When CCrHfN in P2_1/c, No. 14 is calculated with HSE12s (remark: doubtful: it includes the strain energy of another functional's geometry), the energy relative to the I-4m2 ordering is 2.110 meV/atom.